compound  space group  case  theory  remark  mean outward shift of the defect site's first shell of neighbours [Å]  largest shift of a host atom [Å]
RhCo2Al3  P4/mmm  neutral Rh monovacancy (V_{Rh}), 24-atom supercell  DFT (PBEsol)  -  -0.048  0.049
Y2IrRh  P4/mmm  neutral Ir monovacancy (V_{Ir}), 32-atom supercell  r2SCAN meta-GGA  -  0.000  0.011
Mo4S2Se5Te  Pm  neutral Te-on-Mo antisite (next to 2 S, 3 Se and 1 Te), 24-atom cell  r²SCAN+D3(BJ)  -  0.220  0.362
CoCu4Al2  I4mm  neutral Cu monovacancy (V_{Cu}) (next to 4 Al, 4 Co and 4 Cu), 35-atom supercell  r2SCAN meta-GGA  doubtful: the cells may be in different spin or electronic states, so their differences needn't come from the stated change  -0.032  0.090
MgCd3ZnTe5  Cm  neutral Zn on the Te site (Zn_{Te}) (next to 3 Cd and 1 Zn), 30-atom supercell  r2SCAN meta-GGA  -  -0.140  0.379
Pt5GaP  P4/mmm  neutral Ga monovacancy (V_{Ga}), 28-atom supercell  r2SCAN meta-GGA  -  -0.015  0.029
VRh7  Fm-3m  neutral Rh on the vanadium site (Rh_{V}), 32-atom supercell  r2SCAN meta-GGA  -  0.031  0.031
WMoGe2Si2  P4/mmm  neutral Si on the Mo site (Si_{Mo}), 24-atom supercell  r2SCAN meta-GGA  -  0.039  0.042
Fe4Co3  I4/mmm  neutral Co monovacancy (V_{Co}) (site 1 of 2), 35-atom supercell  DFT (PBEsol)  -  -0.089  0.089
TiTaRu6  P4/mmm  neutral Ta monovacancy (V_{Ta}), 32-atom supercell  r2SCAN meta-GGA  -  -0.090  0.112
CaMnF6  R-3  neutral Mn on the Ca site (Mn_{Ca}), 32-atom supercell  DFT (PBEsol)  -  -0.291  0.506
Ti3N  R-3c  neutral Ti monovacancy (V_{Ti}), 32-atom supercell  r2SCAN meta-GGA  -  -0.005  0.125
Ca5Cu2Cd  I4/mcm  neutral Cd monovacancy (V_{Cd}), 32-atom supercell  r2SCAN meta-GGA  -  0.027  0.140
Zr4C2SiSn  P-6m2  neutral Si on the C site (Si_{C}), 32-atom supercell  r2SCAN meta-GGA  -  0.156  0.167
NbW3Si8  P4/mmm  neutral Si monovacancy (V_{Si}) (site 4 of 4), 48-atom supercell  r2SCAN meta-GGA  -  -0.004  0.059
MgTaIr2  P4/mmm  neutral Ir monovacancy (V_{Ir}), 32-atom supercell  r2SCAN meta-GGA  -  -0.032  0.115